Crystal, Case, Method, Remark, Result
"F at an interstitial site in low-density amorphous InGaZnO4, ρ = 4.75 g cm⁻³", "fluoride site in the -1 state, F–cation distances 2.02 Å (Zn) and 2.17 Å (In), EF at the CB edge, ref. ½F2", DD-PBE0, a learned potential made the glass; not checked against measurements; one site in one model, formation energy of the defect in the -1 charge state -4.37 eV
"ClF3/α-quartz SiO2(0001), geminal silanol density 9.7 nm⁻²", "undissociated, 0.70 molecules/nm²", r²SCAN+rVV10, this method missed its lab check, "adsorption energy, negative when adsorption is favourable -0.50 eV"